First-principles data

formula & case & theory & remark & result \\
\hline
shorted capacitor of polar (Pca21) Hf0.5Zr0.5O2 (001) on W(110) and under Mo(110) & 8 cation planes thick, ordered alloy, bcc W and bcc Mo strained to fit the film, abrupt single-domain model, polarization counted from cubic fluorite, polarized away from the top interface, at the interface that the polarization points toward & r2SCAN+rVV10 & not checked against measurements & areal density of contacts from the film's O to the electrode's W 8.8 per nm²; shortest length of contacts from the film's O to the electrode's W 2.03 Å; mean length of contacts from the film's O to the electrode's W 2.09 Å; areal density of contacts from the film's Zr to the electrode's W 15.1 per nm²; shortest length of contacts from the film's Zr to the electrode's W 2.82 Å; mean length of contacts from the film's Zr to the electrode's W 3.26 Å \\
shorted capacitor of polar (Pca21) Hf0.5Zr0.5O2 (001) on Ti-ended TiN(111) and under W(110) & 8 cation planes thick, ordered alloy, rock-salt TiN and bcc W strained to fit the film, abrupt single-domain model, polarization counted from cubic fluorite, polarized toward the top interface, at the interface that the polarization points toward & r2SCAN+rVV10 & not checked against measurements & areal density of contacts from the film's O to the electrode's W 8.8 per nm²; shortest length of contacts from the film's O to the electrode's W 2.03 Å; mean length of contacts from the film's O to the electrode's W 2.10 Å; areal density of contacts from the film's Zr to the electrode's W 15.1 per nm²; shortest length of contacts from the film's Zr to the electrode's W 2.80 Å; mean length of contacts from the film's Zr to the electrode's W 3.25 Å \\
shorted metal-ferroelectric-metal structure of Pca2_1 HfO2(001) with W(110) as top and bottom electrodes & 6 cation planes thick, bcc W strained to fit the film, abrupt single-domain model, polarization counted from cubic fluorite, at the interface that the polarization points away from & r2SCAN+rVV10 & not checked against measurements & areal density of contacts from the film's O to the electrode's W 19.1 per nm²; shortest length of contacts from the film's O to the electrode's W 2.06 Å; mean length of contacts from the film's O to the electrode's W 2.18 Å; areal density of contacts from the film's Hf to the electrode's W 28.0 per nm²; shortest length of contacts from the film's Hf to the electrode's W 2.93 Å; mean length of contacts from the film's Hf to the electrode's W 3.44 Å \\
shorted FeCAP made of (001)-oriented Pca21 ZrO2 and (0001)-oriented, nitrogen-terminated WN electrodes & 8 cation planes thick, NiAs-type WN strained to fit the film, abrupt single-domain model, polarization counted from cubic fluorite, at the interface that the polarization points away from & r2SCAN+rVV10 & not checked against measurements; the electrode is strained by up to 6.8%; an electrode reconstructed & areal density of contacts from the film's O to the electrode's W 7.5 per nm²; shortest length of contacts from the film's O to the electrode's W 2.00 Å; mean length of contacts from the film's O to the electrode's W 2.00 Å; areal density of contacts from the film's Zr to the electrode's W 11.3 per nm²; shortest length of contacts from the film's Zr to the electrode's W 3.22 Å; mean length of contacts from the film's Zr to the electrode's W 3.69 Å \\